When K2H (P-3m1) is calculated with r2SCAN+rVV10, the density ρ is 1.20 g/cm3, the E_hull (compound itself excluded from the hull) is 79 meV per atom, the energy of cohesion is 1.52 eV atom⁻¹ and the electronic density of states at the Fermi level N(E_F) is 0.27 per eV per atom.

We ran DD-r2SCANH with spin-orbit coupling on Nb3Na2RbO9 (Amm2, #38) and found that its E_g^dir − E_g (DD-r2SCANH) is 0.44 eV.

We ran HSE06 on In5As3Te3 (Pmm2, #25) and found that its atomic volume is 32.2 Å^3/atom.

When Al2Zr3C4 (R-3m, #166) is calculated with PBE, the atomic volume is 12.5 Å^3/atom.